Calculated properties

| compound | space group | method | static dielectric constant |
|---|---|---|---|
| RbCsHCl | R3m, No. 160 | DFT (r2SCAN) | 6.5 |